{"compound": "O₆Ru₂Zr", "space_group": "Pbcn, no. 60", "method": "DFT (r2SCAN)", "net moment [μB per atom]": 0.00}
{"compound": "HgO₃Zn₂", "space_group": "P2₁, no. 4", "method": "r²SCAN+rVV10", "calculated band gap [eV]": 0.90}
{"compound": "C₂Nb₇", "space_group": "Cmc2₁, no. 36", "method": "DFT (r2SCAN)", "net moment [μB per atom]": 0.00}
{"compound": "MoGe2P6", "space_group": "P-1", "method": "r²SCAN+rVV10", "density [g/cm³]": 4.48, "cohesive energy [eV/atom]": 4.03, "states at Fermi level [per eV per atom]": 0.04}